Calculated properties

1. Ga₄Zn₇Y₃ (space group C2/m, monoclinic), aluminum interstitial: r²SCAN (remark: with one Zn atom pushed out of its site) insertion voltage for a single Al atom -0.19 V, partial atomic volume of a single added Al atom 27.6 Å^3
2. Ni₄ZrHf₂Si₄ (space group Immm, orthorhombic), aluminum interstitial: r²SCAN insertion voltage for a single Al atom -1.06 V, partial atomic volume of a single added Al atom 20.0 Å^3, ΔM_tot of the cell on adding one Al atom 0.00 μB